DFT results

Mo4ZnC2P (P-6m2) | DFT-PBEsol | elastic modulus C33 323.5 GPa | elastic modulus C44 132.7 GPa | Voigt-Reuss-Hill Poisson ratio ν_VRH 0.278 | longitudinal wave speed c_L in a polycrystal 6.597 km/s | transverse sound velocity v_t of the polycrystalline aggregate 3.661 km/s | Debye temperature (elastic) 520.8 K
TaHf3C2N2 (P4/mmm) | DFT-PBEsol | elastic modulus C33 620.2 GPa | elastic modulus C44 158.9 GPa | Voigt-Reuss-Hill Poisson ratio ν_VRH 0.224 | longitudinal wave speed c_L in a polycrystal 6.281 km/s | transverse sound velocity v_t of the polycrystalline aggregate 3.748 km/s | Debye temperature (elastic) 547.3 K
AgPdLu2 (P4/mmm) | HSE03 | elastic modulus C33 115.2 GPa | elastic modulus C44 35.39 GPa | Voigt-Reuss-Hill Poisson ratio ν_VRH 0.313 | longitudinal wave speed c_L in a polycrystal 3.483 km/s | transverse sound velocity v_t of the polycrystalline aggregate 1.818 km/s | Debye temperature (elastic) 217.2 K
SnSrLi2Te4 (I-42m) | DFT-PBEsol | elastic modulus C33 32.97 GPa | elastic modulus C44 12.52 GPa | max. Γ phonon freq. (computed cell) 317.8 cm-1 | Voigt-Reuss-Hill Poisson ratio ν_VRH 0.304 | longitudinal wave speed c_L in a polycrystal 2.980 km/s | transverse sound velocity v_t of the polycrystalline aggregate 1.581 km/s